Computed values

r2SCAN gives AuAlTi2O6 [P4/mmm] (at 6 GPa) a volume change of -2.893 %. PBEsol gives Fe5Pt4Ni4 [I4/m] (at 8 GPa) a volume change of -3.417 %. r2SCAN predicts that Cd7S5SeTe [R3m] (at 1.5 GPa) has a volume change of -1.907 %. HSE06 gives α-Al$_{4}$SiC$_{4}$ (at p = 3 GPa) a volume change of -1.582 %.